First-principles data

At the DFT-r2SCAN level, an O atom (bonded to 3 In and 1 Zn; 3.01 Å from the defect) at interstitial H (charge -1; as a hydroxyl; nearest metals Zn at 2.4 Å, In at 2.5 Å, In at 2.5 Å, Ga at 2.7 Å and Ga at 2.7 Å) in amorphous phase of In-Ga-Zn-O with 2:3:1 cation stoichiometry (remark: such values missed their lab check; a learned potential made the glass; metals trap two of the electrons, and in HSE06 such forms are almost never as stable as charge +1) shows a ¹⁷O quadrupolar coupling constant C_Q of -3.42 MHz and a η_Q of 0.38. At the DFT-r2SCAN level, an O atom (bonded to 2 Ga and 1 Zn at 1.81 to 1.95 Å) in amorphous Ga-Zn-O with Ga:Zn = 5:1 (pristine, quenched model 3) (remark: such values missed their lab check; a learned potential made the glass) shows a ¹⁷O quadrupolar coupling constant C_Q of 4.95 MHz and a η_Q of 0.27. According to HSE06 on r²SCAN geometries, an O atom (neighbours Ga at 1.86 Å (which has 4 O), Ga at 1.98 Å (6 O), In at 2.19 Å (6 O); 2.5 Å from the defect) at interstitial H (charge -1; as H on metal; nearest metals In at 1.8 Å, Zn at 2.5 Å, Ga at 2.9 Å, In at 3.1 Å and Ga at 3.1 Å) in amorphous InGaZnO4 generated with a cooling rate of 3 K/ps (remark: such values missed their lab check; a learned potential made the glass; usually not the lowest form at this charge; includes a lasting rearrangement of the glass) has a ¹⁷O quadrupolar coupling constant C_Q of 5.48 MHz and a η_Q of 0.40. According to DFT-r2SCAN, an O atom (bonded to 2 In and 1 Ga; to 3 In and 1 Ga without the defect; 2.52 Å from the defect) at an O vacancy (charge +2; the missing O was bonded to 3 In; nearest metals In at 2.3 Å, In at 2.6 Å, Ga at 2.9 Å, In at 3.3 Å and Ga at 3.4 Å) in amorphous In-Ga-O with In:Ga = 2:1 (remark: such values missed their lab check; a learned potential made the glass) has a ¹⁷O quadrupolar coupling constant C_Q of 5.37 MHz and a η_Q of 0.06. According to DFT-r2SCAN, an O atom (bonded to 1 In and 3 Zn; to 1 In and 4 Zn without the defect; 3.05 Å from the defect) at an O vacancy holding one H (charge +1; as H on metal; the missing O was bonded to 1 In and 3 Zn; nearest metals In at 1.8 Å, Zn at 2.1 Å, Zn at 2.2 Å, Zn at 2.2 Å and In at 3.3 Å) in amorphous In-Zn-O with In:Zn = 1:3 (remark: such values missed their lab check; a learned potential made the glass) has a ¹⁷O quadrupolar coupling constant C_Q of 2.98 MHz and a η_Q of 0.19. At the DFT-r2SCAN level, an O atom (neighbours Ga at 1.83 Å (which has 5 O), Ga at 1.92 Å (4 O), Zn at 1.99 Å (5 O); 2.48 Å from the defect) at interstitial H (charge -1; as H on metal; nearest metals Ga at 1.7 Å, Ga at 1.8 Å, Zn at 2.7 Å, Zn at 3.0 Å and Ga at 3.1 Å) in amorphous Ga-Zn-O with Ga:Zn = 2:1 (remark: such values missed their lab check; a learned potential made the glass; usually not the lowest form at this charge) shows a ¹⁷O quadrupolar coupling constant C_Q of 4.74 MHz and a η_Q of 0.29. According to DFT-r2SCAN, an O atom (bonded to 2 Ga and 2 Zn; 2.97 Å from the defect) at interstitial H (charge +1; as a hydroxyl; nearest metals Ga at 2.3 Å, Ga at 2.4 Å, Zn at 2.5 Å, Zn at 2.6 Å and Ga at 3.1 Å) in amorphous phase of In-Ga-Zn-O with 1:4:1 cation stoichiometry (remark: such values missed their lab check; a learned potential made the glass) has a ¹⁷O quadrupolar coupling constant C_Q of 4.36 MHz and a η_Q of 0.27. According to HSE06 on r²SCAN geometries, an O atom (bonded to 3 In and 1 Zn at 1.92 to 2.28 Å) in amorphous In-Ga-Zn oxide (In:Ga:Zn = 3:1:1) (defect-free, quenched sample 6) (remark: such values missed their lab check; a learned potential made the glass) has a ¹⁷O quadrupolar coupling constant C_Q of -1.03 MHz. At the HSE06 on r²SCAN geometries level, an O atom (bonded to 3 Ga at 1.83 to 1.89 Å) (the highest in coupling of 3 such) in Ga2O3 with an amorphous structure (pristine, quenched model 6) (remark: such values missed their lab check; a learned potential made the glass) shows a ¹⁷O quadrupolar coupling constant C_Q of 6.88 MHz. At the LAK on r²SCAN geometries level, an O atom (neighbours In at 2.07 Å (which has 5 O), In at 2.10 Å (5 O), In at 2.13 Å (5 O); 2.63 Å from the defect) at an O vacancy (charge 0; the missing O was bonded to 3 In and 1 Zn; nearest metals In at 1.6 Å, In at 2.1 Å, In at 2.4 Å, Zn at 2.7 Å and In at 3.7 Å) in amorphous In-Zn-O with In:Zn = 2:1 (remark: such values missed their lab check; a learned potential made the glass; it may ionize in a larger cell) shows a ¹⁷O quadrupolar coupling constant C_Q of 4.15 MHz and a η_Q of 0.42. According to LAK on r²SCAN geometries, an O atom (bonded to 4 Zn; 3.59 Å from the defect) at interstitial H (charge +1; as a hydroxyl; nearest metals Zn at 2.5 Å, Ga at 2.5 Å, Zn at 2.6 Å, Zn at 2.9 Å and Zn at 3.1 Å) in amorphous Ga-Zn-O with Ga:Zn = 1:2 (remark: such values missed their lab check; a learned potential made the glass; the sign means little, as η is near 1) has a ¹⁷O quadrupolar coupling constant C_Q of -1.32 MHz. At the DFT-r2SCAN level, an O atom (bonded to 2 In, 1 Ga and 1 Zn at 1.91 to 2.32 Å) in amorphous phase of In-Ga-Zn-O with 3:2:1 cation stoichiometry (pristine, quenched model 6) (remark: such values missed their lab check; a learned potential made the glass; the sign means little, as η is near 1) shows a ¹⁷O quadrupolar coupling constant C_Q of 2.51 MHz and a η_Q of 0.97. According to DFT-r2SCAN, an O atom (bonded to 1 In and 4 Zn at 1.94 to 2.26 Å) in amorphous In-Zn-O with In:Zn = 1:2 (pristine, quenched model 5) (remark: such values missed their lab check; a learned potential made the glass) has a ¹⁷O quadrupolar coupling constant C_Q of -1.37 MHz and a η_Q of 0.28. At the DFT-r2SCAN level, an O atom (bonded to 1 In and 2 Ga at 1.85 to 2.08 Å) in amorphous In-Ga oxide (In:Ga = 1:5) (defect-free, quenched sample 6) (remark: such values missed their lab check; a learned potential made the glass) shows a ¹⁷O quadrupolar coupling constant C_Q of 5.46 MHz and a η_Q of 0.06. According to HSE06 on r²SCAN geometries, an O atom (bonded to 2 In and 1 Ga at 1.84 to 2.16 Å) in amorphous In-Ga-O with In:Ga = 1:2 (pristine, quenched model 4) (remark: such values missed their lab check; a learned potential made the glass) has a ¹⁷O quadrupolar coupling constant C_Q of 6.33 MHz. At the DFT-r2SCAN level, an O atom (bonded to 4 Zn; 3.08 Å from the defect) at interstitial H (charge -1; as a hydroxyl; nearest metals Zn at 2.0 Å, Zn at 2.3 Å, Zn at 2.5 Å, Zn at 2.5 Å and Zn at 2.8 Å) in amorphous In-Zn-O with In:Zn = 1:5 (remark: such values missed their lab check; a learned potential made the glass; it may ionize in a larger cell; metals trap two of the electrons, and in HSE06 such forms are almost never as stable as charge +1) shows a ¹⁷O quadrupolar coupling constant C_Q of 3.23 MHz and a η_Q of 0.29.